Crystal; Space group; Method; Largest spin moment within a sphere without 4f moments [μB]
NdNiO2; P4/mmm; r²SCAN+U; 1.11